Compound & Symmetry & System & Functional & Remark & Result \\
\hline
cubic ZrRuTe & #216 & ε_[111] = +0.8%, uniaxial & HSE06 hybrid DFT & - & computed minimum vertical band gap 1.860 eV; strain energy 0.696 meV per atom; longitudinal stress in uniaxial tension (+) or compression (−) 1.430 GPa \\
rhombohedral KSbTe$_2$ & #160 & - & DFT (PBEsol) & doubtful & total (electronic + ionic) dielectric constant 35 \\
trigonal InAlPAs & #156 & external pressure of 3 GPa & HSE06 hybrid DFT & - & computed minimum vertical band gap 2.271 eV \\
cubic ZrIrZnIn & #216 & - & r2SCAN meta-GGA & - & atomic volume 17 Å³ per atom \\
tetragonal CsRb$_2$MnO$_4$ & #82 & lattice parameters set to CsRb$_2$ReO$_4$ values & DFT (PBEsol) & - & max. atomic spin moment m$_s$ 1.456 Bohr magnetons \\
trigonal MoHgInF$_6$ & #149 & - & GW (G0W0 from r²SCAN) & doubtful & computed E$_g$ 3.0 eV \\
rhombohedral Mg$_2$Sn$_3$S$_5$ & #166 & - & r2SCAN meta-GGA & - & atomic volume 22 Å³ per atom \\
orthorhombic La$_6$Cu$_3$Ni & #38 & ε_[010] = +0.5%, uniaxial & AM05 & doubtful & near-Fermi-level density of states (DOS, window half-width ≈ 0.2 eV) 1.098 states/eV per atom \\